{"compound": "Cu₂Au₃Ga", "space_group": "Cmmm, #65", "method": "r2SCAN meta-GGA", "real part of the dielectric function at 633 nm": -12, "imaginary part of the dielectric function at 633 nm": 5.7}
{"compound": "MnPd₇As₂", "space_group": "I4/mmm, #139", "method": "r2SCAN meta-GGA", "real part of the dielectric function at 633 nm": -4.1, "imaginary part of the dielectric function at 633 nm": 21}